Simulation summary

[r2SCAN with half a core hole] amorphous InGaZnO4 (cooled at 270 K/ps), O atom (neighbours Ga at 1.86 Å (which has 5 O), Ga at 1.87 Å (3 O), Zn at 1.95 Å (5 O); 3.23 Å from the defect) at an O vacancy (charge 0; the missing O was bonded to 1 In, 2 Ga and 1 Zn; nearest metals Ga at 1.5 Å, Zn at 1.7 Å, Ga at 2.4 Å, In at 2.5 Å and In at 3.5 Å), 1 eV broadening, energy scale calibrated to ZnO's measured peak (remark: such values missed their lab check; a learned potential made the glass): O K-edge XANES onset energy at σ = 0.25 Mb = 532.44 eV, E_centroid (O K-edge XAS, 528–548 eV) = 539.01 eV, O K-edge XAS peak position (1st of 2 peaks) = 535.4 eV, energy of the 2nd of 2 maxima in the oxygen K-edge X-ray absorption spectrum = 539.6 eV